DFT results

[DFT (LDA)] Y2NiAl4Si2 [C2/m, No. 12], Co substituting for Ni (Co_Ni), 1/4 substitution (remark: doubtful: it includes the strain energy of another functional's geometry): ΔE_sub = -0.26 eV
[DFT (PBEsol)] Mg2BiPO6 [Cmcm, No. 63], S substituting for O (S_O) (4-fold site), 1/24 substitution: ΔE_sub = 3.58 eV
[mBEEF] Hf3Te2 [I4/mmm, No. 139], K substituting for Hf (K_Hf) (13-fold site), 1/15 substitution (remark: doubtful: it includes the strain energy of another functional's geometry): ΔE_sub = 2.53 eV
[PET-MAD-S 1.6 (machine-learned potential)] CdZn5Se4Te2 [Cm], Ga substituting for Zn (site 5 of 5), 1 in 15: ΔE_sub = 0.66 eV